Computed values

LiP₅Si₂ in C2/m, no. 12 by r²SCAN+rVV10 → mass per unit volume 2.28 g/cm3, signed distance to the hull of all other phases (positive above) 46 meV atom⁻¹, cohesion energy 3.88 eV/atom
NaCa4(BO3)3 in Ama2 by HSE06 → computed E_gap 5.91 eV
K2SnSe3 in Cmc21 by r²SCAN+rVV10 → mass per unit volume 3.67 g/cm3, cohesion energy 3.23 eV/atom [expt.: K2SnSe3 (triclinic, P-1): density = 3.53 g/cm³ (single crystal, calculated from X-ray cell)]
CdSiP2 in I-42d by r2SCAN → optical permittivity ε_opt 9.60
BIrO₃Sn₃ in R3, no. 146 by r²SCAN+rVV10 → formation energy from the elements -1.39 eV/atom
KMn₂PSe in I4mm, no. 107, transition: Néel by r²SCAN+rVV10 fit to orders, Monte Carlo → antiferromagnetic ordering temperature T_N by total-energy mapping 612 K
Bi₂Cs₂PbTe₅ in R3m, no. 160 by r2SCAN → optical permittivity ε_opt 11.22
CaIn₄Pb₄ in I4/mmm, no. 139 by r2SCAN → magnetization M 0.00 μ_B/atom
Ba₃PbPt in Pm-3m, no. 221 by the learned potential PET-MAD, at its own relaxed structure and not DFT's → MLIP equilibrium volume V_0 42.10 Å^3/atom, formation energy E_f from a purely MLIP-based relaxation -0.711 eV/atom, ML-potential energy above competing phases at the potential's own optimised structure 111 meV atom⁻¹
CsKS₆V₂ in P1, no. 1 by r2SCAN → magnetization M 0.00 μ_B/atom
AlNaO₆Si₂ in P4₃2₁2, no. 96 by r2SCAN → ε_s 6.3 [expt.: AlNaO6Si2 (jadeite, C2/c): static permittivity = 10 (298 K)]
CCaN₂ in R-3m, no. 166 by r²SCAN+rVV10, averaged at 300 K → average effective mass of holes 1.03 m0